DFT (r2SCAN) gives LiSe2 in Pa-3 a density of 4.185 g/cm³, a mean distance to the nearest neighbour of 2.428 Å, a lattice constant a of 6.396 Å and a mean distance from the Se site to its first shell of neighbours of 2.290 Å.